Calculated properties

HSE06 run on regular Si-Si bond with added NH near the interface of Si4O5N2 on Si(001), within non-crystalline Si₄O₅N₂, 0.1 Å from interface no. 2 (remark: one site in one model; shallow levels aren't counted; a lower structure may be missing; the passivant doesn't stay bonded at the defect; the defect moves or rebonds away from this site) finished: single stable charge state over the full range of E_F in the Si gap = 0.00 e
HISS run on near-interface O vacancy with incorporated Cl in the Al₂O₃/Si(001) stack, interface 1 (upper Si(001) against Al₂O₃) + 0.2 Å into a-Al₂O₃ (remark: one site in one model; shallow levels aren't counted) finished: single stable charge state over the full range of E_F in the Si gap = 1 e
TASK run on O vacancy near the interface of HfO2/SiO2 on Si(001) (model 2), 2.4 Å into amorphous SiO₂ from interface 3 (second SiO₂/HfO₂ interface), site bonded to 2 Si (remark: one site in one model; shallow levels aren't counted) finished: single stable charge state over the full range of E_F in the Si gap = 0.00 e
HSE06 run on an O vacancy near the interface of SiO2 on Si(111), 2.4 Å into the amorphous SiO2 from interface 1, at a site bonded to 2 Si (remark: one site in one model; shallow levels aren't counted) finished: single stable charge state over the full range of E_F in the Si gap = 0.00 e